formula  space group  theory  average Ti nearest-neighbor distance [Å]
Ti3GeAs4O2  No. 1  PBE  1.805
NaBiTi2O6  No. 12  PBE  1.738